Simulation summary

We ran r²SCAN+rVV10//rev-vdW-DF2 on the reaction Zn(C2H5)* → Zn* + C2H5* on Rh(111) (remark: this method puts whole depositions too far uphill; the slab's lower magnetic state isn't used) and found that its ΔE<sub>rxn</sub> (species adsorbed separately) is -0.15 eV.